Simulation summary

When CH3O adsorbed on Ru(0001) precovered with 2,3-dimethylbutadiene at 1.3 molecules per nm² (1.59 nm² cell, dmbd: 2,3-dimethylbutadiene) is calculated with rev-vdW-DF2, the Bader charge on the adsorbate (net) is -0.51 e, the ΔΦ_ads is -0.16 eV and the highest harmonic wavenumber of the adsorbate is 2982 1/cm.